compound & space group & theory & result \\
\hline
silver palladium rhodium selenide AgPd$_{2}$Rh$_{3}$Se$_{8}$ & R3m & r²SCAN & shortest Rh–Se distance 2.47 angstrom; shortest Pd–Se distance 2.48 angstrom; shortest Ag–Se distance 2.54 angstrom \\
Ba$_{3}$O$_{2}$F & Immm & r²SCAN & ratio of absorption cross-section to particle volume for a small sphere suspended in water at wavelengths of 400 to 700 nm 4.9 μm²/μm³; ratio of absorption cross-section to particle volume for a small sphere suspended in water at wavelengths of 700 to 1350 nm 56 μm²/μm³ \\
TiTa3V8 & P3m1 & r²SCAN & modulus of rigidity (G) 35.3 GPa; Young's modulus (Y) 99.9 GPa; ν 0.42; mass density 9.31 g/cm3; incompressibility K 196 GPa; universal anisotropy index (5G_V/G$_{R}$ + K$_{V}$/K$_{R}$ − 6) 0.28 \\
Sr2PdAu3Sb4 & P-4m2 & r²SCAN+rVV10 & shortest Au–Sb distance 2.64 angstrom; shortest Pd–Sb distance 2.73 angstrom; shortest Sr–Sb distance 3.53 angstrom \\
Pt3In2Sn & Cmcm & r²SCAN & D(E$_{F}$) with spin-orbit interaction 0.36 per eV per atom \\
magnesium scandium fluoride MgSc$_{2}$F$_{8}$ & C2/m & HSE06 & theoretical min. direct gap 8.85 eV; theoretical band-gap energy (incl. SOC) 8.70 eV \\
palladium iridium sulfide Pd$_{2}$IrS$_{2}$ & Ibam & r²SCAN & CIELAB lightness L* 77; a* -2; CIELAB b* 2; colour coordinate C* (CIELAB) 3 \\
Mn-Ag-Au compound MnAg$_{2}$Au$_{6}$ & C2/m & r²SCAN & single-crystal elastic constant C44 47.1 GPa; single-crystal elastic constant C55 27.2 GPa; single-crystal elastic constant C66 44.3 GPa; single-crystal elastic constant C15 8.5 GPa; single-crystal elastic constant C25 -1.0 GPa; single-crystal elastic constant C35 -6.7 GPa \\
C$_{6}$H$_{5}$N$_{3}$OS & P2$_{1}$ & r²SCAN+rVV10 & number of electrons in occupied 2p states per N atom 3.4; centroid of the occupied N 2p PDOS (E$_{VBM}$ = 0) -4.31 eV; number of electrons in occupied 3p states per S atom 3.5; centroid of the occupied S 3p PDOS (E$_{VBM}$ = 0) -3.83 eV \\
C13H9IN2O6 & P-1 & r²SCAN+rVV10 shifted to the HSE06 gap & refractive index in the long-wavelength limit 1.85; electronic contribution to the dielectric constant 3.43; n(589 nm) 1.91; Δn (long-wavelength limit) 0.508; Δn at 589 nm 0.573; ν$_{d}$ 18 \\
Mg-In-Bi compound Mg$_{4}$In$_{3}$Bi & Pmma & r²SCAN & modulus of rigidity (G) 8.8 GPa; Young's modulus (Y) 24.7 GPa; ν 0.41; mass density 5.65 g/cm3; incompressibility K 44.8 GPa; universal anisotropy index (5G_V/G$_{R}$ + K$_{V}$/K$_{R}$ − 6) 0.07 \\
V$_{2}$O$_{4}$(OH) & C2/m & r²SCAN+U shifted to the HSE06 gap & refractive index in the long-wavelength limit 2.19; electronic contribution to the dielectric constant 4.82; n(589 nm) 2.60; Δn (long-wavelength limit) 0.251; Δn at 589 nm 1.163; threshold energy for direct absorption of 1 per micrometer 1.81 eV \\
Hf-Ru-Al compound HfRuAl & P-62m & r²SCAN & reflectivity at 450 nm 48 %; reflectivity at 550 nm 50 %; reflectivity at 633 nm 48 %; reflectivity at 650 nm 47 % \\
SrCa2LaAg4 & R-3m & r²SCAN & ratio of absorption cross-section to particle volume for a small sphere suspended in water at wavelengths of 400 to 700 nm 35 μm²/μm³; ratio of absorption cross-section to particle volume for a small sphere suspended in water at wavelengths of 700 to 1350 nm 12 μm²/μm³ \\
Sc-Ag-Al compound ScAgAl$_{2}$ & Pnma & r²SCAN & mean Sc Bader volume 12.4 Å3; mean Ag Bader volume 25.2 Å3; mean Al Bader volume 17.0 Å3 \\
Mg-Zn-Bi compound Mg$_{2}$ZnBi$_{2}$ & Ibam & r²SCAN+rVV10 & imaginary part of the interband dielectric function at 3 eV 29; imaginary part of the interband dielectric function at 5 eV 6.1 \\